First-principles data

Q: What does r2SCAN with a full core hole give for an O atom (neighbours Ga at 1.82 Å (which has 4 O), Zn at 1.94 Å (4 O), In at 2.08 Å (5 O)) in amorphous InGaZnO_x (In/Ga/Zn molar ratio 1/3/2) (sample 5, generated by quenching, no defect introduced, smeared by 1 eV, energy axis anchored to the peak position measured for ZnO) (remark: such values missed their lab check; a learned potential made the glass)?
A: The O K-edge absorption onset at a cross section of 0.25 Mb is 532.10 eV, the E_centroid (O K-edge XAS, 528–548 eV) is 538.48 eV and the E_peak of the O K-edge absorption (single peak) is 535.3 eV.